{"formula": "fcc rhodium", "xc": "GGA-PBE", "density of states within about 0.2 eV of the Fermi level [states/eV per atom]": 1.293, "mean Fermi velocity [10⁵ m/s]": 6.134}
{"formula": "Nb2PdO3S3", "sg": "Cm", "case": "two-dimensional structure, 1-layer-thick film", "xc": "r²SCAN", "density of states within about 0.2 eV of the Fermi level [states/eV per atom]": 0.131}
{"formula": "HfVSe4", "sg": "P21/c", "case": "(001) surface, 8.9 Å film", "xc": "GGA-PBEsol", "density of states within about 0.2 eV of the Fermi level [states/eV per atom]": 0.457, "spin polarisation near the Fermi level [%]": 77.21, "largest spin moment on one atom [μB]": 1.371}
{"formula": "L21 InCu2Sc (110)", "case": "11.2 Å thick film", "xc": "GGA-PBEsol", "density of states within about 0.2 eV of the Fermi level [states/eV per atom]": 0.536}
{"formula": "O1-CoO2", "sg": "P-3m1", "case": "sheet, 1 layer", "xc": "vdW-DF-cx", "density of states within about 0.2 eV of the Fermi level [states/eV per atom]": 0.840, "spin polarisation near the Fermi level [%]": -54.02, "largest spin moment on one atom [μB]": 0.663}
{"formula": "In2Au3Sb (010)", "sg": "C2/m", "case": "10.5 Å thick film", "xc": "GGA-PBE", "remark": "doubtful", "density of states within about 0.2 eV of the Fermi level [states/eV per atom]": 0.368}
{"formula": "TaW", "sg": "Cmmm", "xc": "WC", "density of states within about 0.2 eV of the Fermi level [states/eV per atom]": 0.744, "mean Fermi velocity [10⁵ m/s]": 6.443}
{"formula": "W2TaCN2 (010)", "sg": "Amm2", "case": "4.4 Å thick film", "xc": "r²SCAN+rVV10", "density of states within about 0.2 eV of the Fermi level [states/eV per atom]": 0.886}
{"formula": "CoNiSi4", "sg": "P4/mmm", "xc": "GGA-PBE", "density of states within about 0.2 eV of the Fermi level [states/eV per atom]": 0.188}
{"formula": "MnP-type nickel monosilicide (100)", "case": "7.7 Å thick film", "xc": "revPBE", "density of states within about 0.2 eV of the Fermi level [states/eV per atom]": 0.556}
{"formula": "SnTiS2Se2", "sg": "C2/m", "case": "two-dimensional structure, 1-layer-thick film", "xc": "PBE+rVV10L", "density of states within about 0.2 eV of the Fermi level [states/eV per atom]": 0.217}
{"formula": "PbGeCSi", "sg": "P3m1", "xc": "r²SCAN", "density of states within about 0.2 eV of the Fermi level [states/eV per atom]": 0.083}
{"formula": "Pb3Y", "sg": "Pm-3m", "xc": "GGA-PBE", "remark": "doubtful", "density of states within about 0.2 eV of the Fermi level [states/eV per atom]": 0.573}
{"formula": "CoLiAs (001)", "sg": "P4/nmm", "case": "6.1 Å thick film", "xc": "GGA-PBEsol", "density of states within about 0.2 eV of the Fermi level [states/eV per atom]": 0.786}
{"formula": "HfSi", "case": "(001) film, about 8 Å thick, with Zr for the outermost Hf", "xc": "GGA-PBE", "density of states within about 0.2 eV of the Fermi level [states/eV per atom]": 0.840}
{"formula": "SbVSe4", "sg": "P2/m", "case": "sheet, 2 layers", "xc": "optB86b-vdW", "density of states within about 0.2 eV of the Fermi level [states/eV per atom]": 0.390, "largest spin moment on one atom [μB]": 0.000}
{"formula": "SnMoS4", "sg": "Cm", "case": "sheet, 2 layers", "xc": "r²SCAN", "density of states within about 0.2 eV of the Fermi level [states/eV per atom]": 0.304}
{"formula": "NiPtGe2 (010)", "sg": "P21/m", "case": "3.6 Å thick film", "xc": "LDA", "density of states within about 0.2 eV of the Fermi level [states/eV per atom]": 0.524}
{"formula": "fcc cobalt (111)", "case": "8.0 Å thick film", "xc": "PW91", "density of states within about 0.2 eV of the Fermi level [states/eV per atom]": 0.754, "spin polarisation near the Fermi level [%]": -60.08, "largest spin moment on one atom [μB]": 1.718}
{"formula": "body-centered cubic niobium", "xc": "WC", "density of states within about 0.2 eV of the Fermi level [states/eV per atom]": 1.536, "mean Fermi velocity [10⁵ m/s]": 5.571}
{"formula": "gallium (010)", "sg": "Cmce", "case": "11.5 Å thick film", "xc": "r²SCAN+D3(BJ)", "density of states within about 0.2 eV of the Fermi level [states/eV per atom]": 0.560}
{"formula": "PdTiGe (10-10)", "sg": "P-62m", "case": "15.4 Å thick film", "xc": "GGA-PBE", "density of states within about 0.2 eV of the Fermi level [states/eV per atom]": 0.763}
{"formula": "silicon ditelluride", "sg": "P-3m1", "case": "two-dimensional structure, 3 ML", "xc": "LDA", "density of states within about 0.2 eV of the Fermi level [states/eV per atom]": 0.486}
{"formula": "δ′-dititanium nitride (001)", "sg": "I41/amd", "case": "11.0 Å thick film", "xc": "GGA-PBE", "density of states within about 0.2 eV of the Fermi level [states/eV per atom]": 0.597}